Computed values

At the GAM level, CSe₂ (Pbcn, no. 60) (at 3 GPa) (remark: doubtful: it includes the strain energy of another functional's geometry) shows an enthalpy relative to the P42/mnm structure of -12.84 meV/atom. According to PET-OMat-S (machine-learned potential), Fe₉Al₂Pt (P3̄m1, no. 164) has an elastic constant C44 of 35.57 GPa, a Poisson's ratio (Hill average) of 0.381, a longitudinal speed of sound in a polycrystal of 4.764 km/s, a transverse speed of sound in a polycrystal of 2.093 km/s and an elastic Debye temperature of 303.8 K. At the DFT (r2SCAN) level, BaAg₂Ge₂ (I4/mmm, no. 139) (+1.6% uniaxial strain along [100]) shows a density of states within about 0.2 eV of the Fermi level of 0.360 states/eV per atom, an energy relative to the unstrained cell of 1.387 meV/atom and a uniaxial stress, positive in tension of 1.341 GPa. According to SG4, Pb₂Mg₂SSe₃ (P4mm, no. 99) (+1.5% biaxial strain in the (110) plane) has a computed band gap of 0.88 eV. At the DFT-PBEsol level, ScHfCoZn (P4mm, no. 99) (spins alternating (100) planes) shows a density of states within about 0.4 eV of the Fermi level of 0.779 states/eV per atom and an energy relative to the ferromagnetic start of 3.72 meV per Co atom. According to PET-OMAD-S (machine-learned potential), ScSnN₂ (P4/mmm, no. 123) has an elastic constant C44 of 76.30 GPa, a Poisson's ratio (Hill average) of 0.267, a longitudinal speed of sound in a polycrystal of 6.734 km/s, a transverse speed of sound in a polycrystal of 3.796 km/s and an elastic Debye temperature of 542.9 K. At the hybrid DFT (HSE06) level, V₃Ni₂ (C2/c, no. 15) shows a volume of 11.9 Å³ per atom. According to PET-OMat-S (machine-learned potential), WRu₂Pt (Amm2, no. 38) (-3% biaxial strain in the (001) plane, other dimensions held) has an energy relative to the unstrained cell of 57.51 meV/atom and a mean in-plane stress, positive in tension of -22.54 GPa.